Calculated properties

formula	space group	case	method	remark	result
ThSi2-type YSi2	-	-	PBEsol+SOC	-	electronic DOS in a window of about ±0.2 eV centered on the Fermi energy 0.403 states/eV per atom
Mg2Zr2Hg	I4/mmm	-	r2SCAN	-	electronic DOS in a window of about ±0.2 eV centered on the Fermi energy 0.851 states/eV per atom
cubic Cs2AgPbF6	Fm-3m, no. 225	-	LDA+U	-	electronic DOS in a window of about ±0.2 eV centered on the Fermi energy 0.150 states/eV per atom
orthorhombic Pb2GeSn	Pmm2, no. 25	at 4.5 GPa	PBEsol	-	electronic DOS in a window of about ±0.2 eV centered on the Fermi energy 0.208 states/eV per atom
orthorhombic KBaRu2O6	Pmmm, no. 47	lattice fixed to that of KBaTi2O6	HSE06	-	electronic DOS in a window of about ±0.2 eV centered on the Fermi energy 0.075 states/eV per atom; spin polarization around the Fermi energy -99.72 %; largest local magnetic moment (spin contribution) 1.646 μ_B
Mg2Ge	P4/nmm	-	LDA (VWN)	-	electronic DOS in a window of about ±0.2 eV centered on the Fermi energy 0.284 states/eV per atom
Mo2RuRh3Si2	I4mm	-2.4% uniaxial strain along [110], other dimensions held	PBEsol	-	electronic DOS in a window of about ±0.2 eV centered on the Fermi energy 0.451 states/eV per atom; strain energy per atom 13.54 meV/atom; uniaxial stress (tension positive) -14.22 GPa
Mo7Ir	Pm-3	-	LDA	doubtful	electronic DOS in a window of about ±0.2 eV centered on the Fermi energy 0.723 states/eV per atom
hexagonal Sc3Ru3Ge2Si	P-62m, no. 189	-	PBEsol	-	electronic DOS in a window of about ±0.2 eV centered on the Fermi energy 0.302 states/eV per atom; G_Hill 97.17 GPa; polycrystalline Young's modulus (Hill) 243.7 GPa; elastic constant C11 306.7 GPa; elastic constant C12 111.4 GPa; elastic constant C13 113.0 GPa
orthorhombic WMoSiN	Pmm2, no. 25	-	PBEsol	-	electronic DOS in a window of about ±0.2 eV centered on the Fermi energy 0.415 states/eV per atom; Fermi-surface average of vF 3.757 10⁵ m/s; G_Hill 98.91 GPa; polycrystalline Young's modulus (Hill) 264.3 GPa; orientationally averaged unscreened plasma frequency 4.106 eV; direction-averaged resistivity scaling figure of merit (ρ0λ) 13.99 10⁻¹⁶ Ω m²
SrGe2	R-3m	-	HSE06	-	electronic DOS in a window of about ±0.2 eV centered on the Fermi energy 0.116 states/eV per atom
rock-salt NbC	Fm-3m, no. 225	-	rSCAN	-	electronic DOS in a window of about ±0.2 eV centered on the Fermi energy 0.351 states/eV per atom; Fermi-surface average of vF 8.457 10⁵ m/s
hexagonal TiRhPt	P6_3/mmc, no. 194	-	revTPSS	-	electronic DOS in a window of about ±0.2 eV centered on the Fermi energy 0.738 states/eV per atom
cubic MoNbV4	F-43m, no. 216	-	WC	doubtful: the average over energy may be far from the value at the Fermi level itself, and can even change the other way	electronic DOS in a window of about ±0.2 eV centered on the Fermi energy 0.608 states/eV per atom
tetragonal SrCa2LaRh	P4/mmm, no. 123	-	r2SCAN+rVV10	-	electronic DOS in a window of about ±0.2 eV centered on the Fermi energy 0.784 states/eV per atom
orthorhombic Nb5Ni	Cmmm, no. 65	at 5 GPa	PBEsol	-	electronic DOS in a window of about ±0.2 eV centered on the Fermi energy 0.954 states/eV per atom
trigonal TiSeTe	P-3m1, no. 164	-	HSE06	-	electronic DOS in a window of about ±0.2 eV centered on the Fermi energy 0.289 states/eV per atom
MgIrZn	I4mm	-	SCAN+rVV10	-	electronic DOS in a window of about ±0.2 eV centered on the Fermi energy 0.237 states/eV per atom; Fermi-surface average of vF 7.839 10⁵ m/s
monoclinic NaO3	P2_1, no. 4	-	OFR2	-	electronic DOS in a window of about ±0.2 eV centered on the Fermi energy 1.149 states/eV per atom
Cu3Au-type Pt3In	-	-	r2SCAN+SOC	-	electronic DOS in a window of about ±0.2 eV centered on the Fermi energy 0.688 states/eV per atom; Fermi-surface average of vF 3.623 10⁵ m/s
hexagonal Cu3Sn	P6_3/mmc, no. 194	-1.5% (11-20) biaxial strain	PBEsol	-	electronic DOS in a window of about ±0.2 eV centered on the Fermi energy 0.280 states/eV per atom; mean biaxial stress (tension positive) -2.442 GPa
tetragonal Y3Fe2Hg	P4/mmm, no. 123	-	PBEsol	not the ground state	electronic DOS in a window of about ±0.2 eV centered on the Fermi energy 1.372 states/eV per atom; spin polarization around the Fermi energy -57.74 %; G_Hill 26.87 GPa; polycrystalline Young's modulus (Hill) 71.36 GPa; elastic constant C11 105.2 GPa; elastic constant C12 40.78 GPa
Ca2IrCuC	P4/mmm	-	HSEsol	-	electronic DOS in a window of about ±0.2 eV centered on the Fermi energy 0.319 states/eV per atom
tetragonal Mn2AlSi	I4mm, no. 107	-	HSE06	-	electronic DOS in a window of about ±0.2 eV centered on the Fermi energy 0.273 states/eV per atom; Fermi-surface average of vF 3.373 10⁵ m/s; G_Hill 121.5 GPa; polycrystalline Young's modulus (Hill) 300.4 GPa; elastic constant C11 386.9 GPa; elastic constant C12 32.41 GPa